Computed values

transition-state theory on HSE06-D3(BJ)//r2SCAN+rVV10 with a CCSD(T) cluster correction predicts that the etch step (*O)3Si(OH) + HF(g) + H2O(g) → (*O)2SiF(OH) + *OH + H2O(g) (HF breaking the Si-O back bond, with H2O as the proton's relay) on α-quartz SiO2(10-10) with 7.6 vicinal silanols per nm² (1.31 nm² cell) (remark: r2SCAN+rVV10 missed its lab check on barriers; a higher saddle may lie on the way) has a log10 of the rate constant in s⁻¹ for passage from the adsorbed state through the TS at 25 °C of -23.6, a log10 of the rate constant in s⁻¹ for passage from the adsorbed state through the TS at 250 °C of -8.2 and a log10 of the rate constant in s⁻¹ for passage from the adsorbed state through the TS at 600 °C of -0.1.